* tetragonal Rb$_2$SeF$_4$Br$_2$ [I4/mmm, tetragonal]: HSE calculated largest spacing between adjacent energy levels near the Fermi level 2.945 eV, calculated electronic gap between occupied and empty levels 2.945 eV
* monoclinic strontium tungsten oxide SrWO$_4$ [C2/c, monoclinic], gallium dopant on a tungsten site, 1 in 4: HSE calculated largest spacing between adjacent energy levels near the Fermi level 3.263 eV, calculated electronic gap between occupied and empty levels 0.438 eV, net magnetic moment of the simulation cell (spin only) 3 Bohr magnetons, maximum atom-resolved spin moment 0.681 Bohr magnetons
* monoclinic SrClBr [Pm, monoclinic], neutral bromine vacancy (3-fold site), 24-atom cell: WC (remark: doubtful: a missing or small moment may come from starting with too little spin, or none) calculated largest spacing between adjacent energy levels near the Fermi level 4.048 eV, calculated electronic gap between occupied and empty levels 0.000 eV
* ZnReF6 [R-3]: HSE (remark: doubtful) calculated largest spacing between adjacent energy levels near the Fermi level 3.953 eV